Computed values

| Formula | Space group | Case | Method | Remark | Result | experiment |
|---|---|---|---|---|---|---|
| MoWZr2S8 | P3m1 | - | rVV10 | - | formation energy -1.13 eV per atom | - |
| RhAgPtNiAl4 | Pmmm | - | LDA | - | V/N 13.4 Å³/atom | - |
| Ti4Cr3C2N5 | R3m | on the lattice of Hf4Cr3C2N5 | rMS-RPBEl | - | electronic DOS in a window of about ±0.4 eV centered on the Fermi energy 0.422 states/eV per atom; spin polarization around the Fermi energy 24.88 %; maximum atom-resolved spin moment 2.847 Bohr magnetons | - |
| CsRhS2 | R-3m | - | r²SCAN | - | conduction-band effective mass 0.42 m_e | - |
| SnZnSSe | P6_3mc | - | HSE | - | calculated Eg (direct) 1.749 eV; reciprocal of the direction-averaged inverse hole effective mass 0.573 m_e | - |
| EuCa6 | R-3 | +1.2% biaxial strain in the (0001) plane | GGA-PBEsol | - | calculated energy band gap 0.00 eV | - |
| rocksalt GeTe | - | - | HSE | - | calculated energy band gap 0.48 eV | GeTe (amorphous): optical gap = 0.5 eV (300 K, photon energy where absorption coefficient is 100 cm-1, optical absorption) |
| Ti3IrPt2Si3 | P3m1 | - | MACE-MPA-0 (machine-learned potential) | - | minimum optical phonon frequency ω_min at the Γ point (imaginary modes negative) 46.73 1/cm | - |
| In2Ga4AsPSb4 | Cm | - | PET-OMAD-S (machine-learned potential) | - | bulk modulus B 49 GPa | - |
| Ca6W2N6O | R-3 | at 9 GPa | GGA-PBEsol | - | reciprocal of the direction-averaged inverse hole effective mass 0.783 m_e; 50th-percentile optical transition energy 4.589 eV | - |
| NiPbH6 | R-3m | - | optB88-vdW | - | elastic-constant Debye temperature TD 318.6 K | - |
| Ag2ScAlS2Te2 | C2 | - | HSE | - | calculated Eg (direct) 2.319 eV | - |
| Ag3Au5Al6 | Amm2 | - | GGA-PBEsol | - | V/N 16.2 Å³/atom | - |
| Ge7S5Se2 | C2/m | - | GGA-PBEsol | - | density 4.972 g/cm3; average nearest-neighbor distance 2.675 angstrom; lattice parameter b 3.823 angstrom; c lattice constant 9.361 angstrom; lattice parameter β (conventional cell) 112.1 deg; Ge-site bond length averaged over the 6 nearest neighbours 2.702 angstrom | - |
| TiTeSe2 | Pm | +3.6% uniaxial strain along [100], other dimensions held | r2SCAN+D3(BJ) | - | average nearest-neighbor distance 2.572 angstrom; shortest center-to-vertex distance in the Ti coordination polyhedron 2.595 angstrom | - |
| TiIr | Pm-3m | at 4 GPa | r²SCAN | doubtful: two programs disagree under PBEsol | RI at 589 nm 3.597; optical extinction coefficient at a wavelength of 193 nm 2.597 | - |